Computed values

According to r2SCAN meta-GGA, MnFe5Co6 [Immm, orthorhombic] has a magnetic moment of 2.39 μB/atom.
According to r2SCAN+rVV10, CsAg2Cl3 [Immm, orthorhombic] has a magnetic moment of 0.00 μB/atom.
At the r2SCAN meta-GGA level, Sc2IrO6 [P321, trigonal] shows a magnetic moment of 0.00 μB/atom.
According to r2SCAN+rVV10, Sr3GeO [Pnma, orthorhombic] has a magnetic moment of 0.00 μB/atom.
At the r2SCAN meta-GGA level, La5Sb4S [I4/m, tetragonal] shows a magnetic moment of 0.00 μB/atom.
According to r2SCAN meta-GGA, MnCu4Sn [F-43m] has a magnetic moment of 0.00 μB/atom.
At the r2SCAN+rVV10 level, Dy2CuGe4O12 [P-1, triclinic] (remark: 4f moments left out; the magnetic order is undecided) shows a magnetic moment of 0.05 μB/atom.
According to r2SCAN meta-GGA, ScTi2N2 [Immm, orthorhombic] has a magnetic moment of 0.00 μB/atom.
According to r2SCAN meta-GGA, Li3TlCl6 [R3, rhombohedral] has a magnetic moment of 0.00 μB/atom.
According to r2SCAN meta-GGA, CsCl-type CaHg has a magnetic moment of 0.00 μB/atom.
At the r2SCAN meta-GGA level, Sc3MgCu4 [R-3m, rhombohedral] shows a magnetic moment of 0.00 μB/atom.
At the r2SCAN meta-GGA level, Li2TeS3 [P2_1/c, monoclinic] shows a magnetic moment of 0.00 μB/atom.